| Formula | Space group | System | Functional | Theoretical smallest direct gap [eV] |
|---|---|---|---|---|
| In3AlSb2As2 | C2, monoclinic | - | r²SCAN | 0.488 |
| WSeTe | - | sheet | r²SCAN | 1.625 |
| Cd2SeTe | P3m1 | +0.75% biaxial strain in the (0001) plane | HSE06@PBE | 0.864 |
| Na6O2BrI | P4/mmm, tetragonal | +1% biaxial strain in the (100) plane | HSE06 | 3.165 |